Computed values

Formula	System	Method	Remark	Result
clean α-Al2O3(0001)	Br atom (bonded to Ti, and to Al of the surface; Br-Ti 2.63 Å, Br-surface Al 2.41 Å) of intact adsorbed TiBr4, coverage 0.73 × 10¹⁴ cm⁻²	PBEsol ΔSCF on r2SCAN+rVV10 geometries	not checked against measurements; partly dissociated, with a bond stretched by over 18%	Br 3d5/2 binding energy shift relative to Br bonded to Ti in gas-phase TiBr4 -1.13 eV
HfO2(-111) (monoclinic, hydroxylated, 2.3 terminal OH nm⁻² + 2.3 bridging OH nm⁻²)	Br atom (in Br2HHfO; bonded to Hf, and to Hf of the surface) of the adsorbed product of the step O-HfBr3* + H2O → O-HfBr2(OH)* + HBr (earlier: HfBr4 binds at O-H and loses Br as HBr), coverage 0.76 × 10¹⁴ cm⁻²	HSE06 ΔSCF on r2SCAN+rVV10 geometries	not checked against measurements; the product may have lower forms	Br 3d5/2 binding energy shift relative to Br bonded to Hf in gas-phase HfBr4 -2.28 eV
AlN(10-10) with one OH on each surface Al atom and one H on each surface N atom	Br atom (no bond to the surface; accepting 2 H bonds from N, accepting 2 H bonds from O) of reacted HBr (split into Br (with no bond to the surface) and H (on O)), coverage 1.08 × 10¹⁴ cm⁻²	PBEsol ΔSCF on r2SCAN+rVV10 geometries	not checked against measurements; the surface is metastable, as it has a lower form; other products may be lower	Br 3d5/2 binding energy shift relative to Br bonded to H in gas-phase HBr -4.37 eV
zinc-blende ZnS(110) surface with one H2S for every top-layer Zn, a third of them dissociated into SH and H	Br atom (bonded to Zn of the surface; accepting 2 H bonds from S) of reacted HBr (split into Br (on Zn) and H (on S)), coverage 0.82 × 10¹⁴ cm⁻²	PBEsol ΔSCF on r2SCAN+rVV10 geometries	not checked against measurements; the surface is metastable, as it has a lower form; other products may be lower	Br 3d5/2 binding energy shift relative to Br bonded to H in gas-phase HBr -4.02 eV